Simulation summary

HSE06 run on AgSr₂O₃ (space group Cmcm, no. 63) finished: calculated E_g = 1.93 eV